We ran ωB97M-V without VV10//ωB97X-D3(BJ) on gaseous MgS (name: magnesium monosulfide) and found that its electric dipole moment is 8.09 D.